First-principles data

Calculations on Al₆CrTi in P4/mmm with r2SCAN yield a volume dependence of the magnetic moment, ∂ln m/∂ln V of 0.66 and a B of 110 GPa.